gas-phase dissociative ionization e⁻ + GaH(NEtMe) → GaH + NEtMe⁺ (rearranged) + 2 e⁻ by PBE0-D3(BJ)//ωB97X-D3(BJ) (remark: not checked against measurements) → thermochemical reaction threshold ΔE(0 K) 6.88 eV
gaseous PtS⁻, doublet, anion of: platinum monosulfide by ωB97X-D3(BJ) → Hirshfeld partial charge on platinum -0.44 e, Hirshfeld partial charge on sulfur -0.56 e, Hirshfeld spin density on Pt 0.48, Hirshfeld spin density on S 0.52
reaction HCl* → Cl* + H* on Al/Sc-terminated Al3Sc(111) precovered with 8.6 Cl per nm², slab area 1.16 × 10⁻¹⁴ cm² per cell by r2SCAN+rVV10//rev-vdW-DF2 (remark: the same calculation in rev-vdW-DF2 missed its lab check on clean surfaces' barriers) → barrier height from the adsorbed reactant to the transition state 0.28 eV, activation barrier for the back reaction starting from separately adsorbed products 1.87 eV, transition-state energy referenced to the vapour-phase reactant 0.06 eV
alpha-quartz SiO2 (space group P3221), S on O's site next to a vacancy of O, net spin 1 μB at charge -1 and 0 μB at charge -2, in a metastable form at charge -1 by DFT-HSE06 (remark: the same atoms are lower as another defect; it has rearranged away from the named sites; such values missed their lab check) → E_rel (q = -1, from the q = -2 geometry) 2.95 eV, E_rel (q = -2, from the q = -1 geometry) 2.22 eV
amorphous Ga-Zn oxide (Ga:Zn = 1:1), Zn atom (neighbours O at 1.91, 1.93, 1.96 and 2.00 Å; nearest metal Ga at 3.10 Å; 7.06 Å from the defect) at an O vacancy holding one H (charge 0; as H on metal; the missing O was bonded to 1 Ga and 3 Zn; nearest metals Zn at 1.7 Å, Zn at 2.0 Å, Ga at 2.2 Å, Zn at 2.3 Å and Ga at 3.3 Å) by HSE06 on r2SCAN geometries (remark: not checked against measurements; a learned potential made the glass; the isotropic part lacks core polarization; this form is never the stable one in HSE06) → isotropic ⁶⁷Zn hyperfine coupling constant 7.1 MHz, principal ⁶⁷Zn HFCC (smallest in magnitude) 6.5 MHz, principal ⁶⁷Zn HFCC (middle in magnitude) 6.7 MHz, ⁶⁷Zn hyperfine tensor eigenvalue of greatest magnitude 8.0 MHz
diamond cubic elemental silicon, defect pair of tin at a substitutional site and interstitial hydrogen, μ_tot(q = +1) = 0 μB, μ_tot(q = 0) = 1 μB, q = 0 in a metastable atomic configuration by DD-r2SCAN (remark: one charge is never the lowest (negative U); such values missed their lab check) → E_rel (q = +1, from the q = 0 geometry) 0.06 eV, S_HR in charge state +1, from the geometry of charge state 0 5.3, effective phonon energy ħΩ in charge state +1, along the +1/0 configuration coordinate 12 meV, E_rel (q = 0, from the q = +1 geometry) 0.05 eV, S_HR in charge state 0, from the geometry of charge state +1 3.8, effective phonon energy ħΩ in charge state 0, along the +1/0 configuration coordinate 14 meV
V_O in a-InGaZnO4 (cooling rate 270 K/ps), 168-atom model no. 1, E_F = E_CBM, chemical potential from ½O2 by DFT-HSE06 (remark: a learned potential made the glass; not checked against measurements) → defect formation energy at the lowest-energy site, q = 0 2.65 eV
reaction Mo(C6H6)(CO)(g) + e⁻ → Mo(CO)⁻(g) + C6H6(g) by B2GP-PLYP-D3(BJ)//ωB97X-D3(BJ) (remark: not checked against measurements; the double hybrid and the other functionals disagree; a ground state's spin is unsure) → thermochemical reaction threshold ΔE(0 K) 2.49 eV
gas-phase reaction ZnF2 + H2S → ZnF(SH) + HF by CCSD(T)//PBE0-D3(BJ) (remark: not checked against measurements) → 298 K reaction enthalpy -36.5 kJ mol⁻¹
Cu(111)-supported Mo4 cluster, lowest-energy geometry found, no chemical reaction with the support by r2SCAN+rVV10 (remark: this method missed its lab check) → energy per atom to break the cluster up completely into isolated adatoms on the surface 1.42 eV, detachment energy of one atom to an isolated adatom 1.87 eV, ΔE per atom relative to bulk metal 2.03 eV, per-atom atomization energy of the supported cluster, to free atoms and the bare surface 3.96 eV, E_2 + E_2 − E_N (adsorbed clusters, N the total number of atoms) 1.65 eV
a-HfO2, reaction Hf-O + H2O → Hf-OH + H-O of one molecule with one Hf-O bond, attack at Hf 7-fold coordinated by O, leaving O 2-fold coordinated by Hf with a 113° bond angle, one 1.92 Å bond chosen for low TS and product energies by r2SCAN on r2SCAN+rVV10 geometries (remark: the same calculation in r2SCAN+rVV10 missed its lab check on reaction energies; a learned potential made the glass; other bonds change too; the search is unsure in glasses with a metal; the attacked bond doesn't fully break) → reaction energy ΔE referenced to the isolated molecule and the bare glass, negative if favorable -1.12 eV
elementary step SiI3CH2CHCH2* → CH2CHCH2* + SiI3* on CoSi(100) with mixed Co/Si termination by r2SCAN+rVV10//rev-vdW-DF2 (remark: not checked against measurements; the slab's lower magnetic state isn't used) → reaction energy with each species adsorbed separately -1.24 eV
InAl7N8 (space group Cm), Co on In's site, an ordered alloy, with the pure elements as reservoirs by DFT-HSE06 (remark: a hybrid suits this metal reservoir poorly; not checked against measurements) → midgap formation energy -0.05 eV, ground-state defect charge for E_F − E_V = E_g/2 -1 e, defect formation energy at the valence band maximum (q = +1) -0.37 eV, defect formation energy at the valence band maximum (q = 0) 0.14 eV, defect formation energy at the valence band maximum (q = -1) 2.23 eV
cyclo[C(C)CCC(C)CHCH]* → CCCHCHC(C)CC* on Ru(10-15) by optB88-vdW//rev-vdW-DF2 (remark: not checked against measurements) → reaction energy with each species adsorbed separately -0.65 eV
amorphous WO3 slab with a surface OH density of 4.1 per nm², modeling the native oxide on tungsten, reaction OH* + Hacac → acac* + H2O (Hacac = acetylacetone (enol)), 1.46 nm² of surface per supercell by ωB97M-V//r2SCAN+rVV10 (remark: r2SCAN+rVV10 missed its lab check on barriers; one patch of a glass that a learned potential made) → activation barrier relative to the adsorbed state 1.44 eV, transition-state energy relative to the separated reactants 0.34 eV
Co⁻ production from gas-phase CoBr by electron attachment with Br atom loss by B2GP-PLYP-D3(BJ)//ωB97X-D3(BJ) (remark: not checked against measurements; the double hybrid and the other functionals disagree; spin-contaminated; an electronic state is unsure) → thermochemical reaction threshold ΔE(0 K) 1.81 eV
RuH(PF3)2(ads) → RuH(PF3)(ads) + PF3(ads) on RuAl(100) with Al termination by r2SCAN+rVV10//rev-vdW-DF2 (remark: this method puts whole depositions too far uphill; an adsorbate has partly split) → reaction energy with each species adsorbed separately 0.86 eV
gas-phase dissociation SiH2(NMe3)⁺ → SiH2 + NMe3⁺ by ωB97M-V//ωB97X-D3(BJ) (remark: not checked against measurements) → dissociation energy (T = 0 K) 2.43 eV
added Al atom in borophosphosilicate glass, 3 B + 2 P per 14 Si, charge state q = 0, lowest-energy site per supercell, averaged over supercells by DFT-r2SCAN (remark: this method missed its lab check; the glass is a bond-switching model) → shortest interatomic distance from Al 1.71 angstrom
amorphous In2O3, H atom (of a hydroxyl; nearest O at 0.970 and 1.93 Å; its O has In at 2.23 Å (which has 6 O), In at 2.28 Å (6 O), In at 2.38 Å (6 O), In at 2.58 Å (6 O)) at interstitial H (charge +1; as a hydroxyl; nearest metals In at 2.5 Å, In at 2.5 Å, In at 2.6 Å, In at 2.7 Å and In at 2.8 Å) by DFT-r2SCAN (remark: such values missed their lab check, which had only other elements; a learned potential made the glass) → quadrupolar coupling C_Q(²H) 0.275 MHz, EFG tensor asymmetry 0.02
gallium-doped Hf0.5Zr0.5O2 in the polar Pca2_1 phase, Ga on 6.25% of cation sites with compensating V_O on 1.56% of O sites, (111)-oriented film at +2% biaxial strain, single Hf15Zr15Ga2O63 special quasirandom structure, lowest unconstrained polarization-switching path found for 32 formula units by DFT-r2SCAN (remark: not checked against measurements; its saddle is one of uniform reversal) → polarisation switching barrier 23.3 meV per formula unit
the reaction HI* → H* + I* on Si-terminated hexagonal MoSi2(10-11) by rev-vdW-DF2 (remark: not checked against measurements; the surface itself rearranges) → reaction energy with each species adsorbed separately -1.68 eV
amorphous SiOCN (hydrogen content 11 at.%, cell composition Si40O40N18C10H14), one Cl2 molecule, migration bottleneck in a single cell, within a ring of 11 Si, 1 C, 3 N and 7 O, nearest atom of the unperturbed glass 2.12 Å from the center, Cl–H the shortest contact at 2.46 Å by PBE0-D3(BJ) on r2SCAN+rVV10 geometries (remark: not checked against measurements; the glass is a bond-switching model; for the intact gas, which may also react with the glass) → permeation barrier (highest point on the lowest-barrier path through the glass, relative to the free gas) 0.25 eV, E_TS − E_min for diffusion (TS: highest point of the easiest path through the glass, min: lowest-energy site) 0.84 eV
polar orthorhombic (Pca21) ZrO2 with Sc on 3.12% of the cation sites and F on 1.56% of the anion sites, zero stress, single Zr31ScO63F SQS, homogeneous polarization switching via Pbcm, O ions crossing the cation planes by HSE06 on r2SCAN+rVV10 geometries → theoretical electronic band gap (at the transition state) 5.53 eV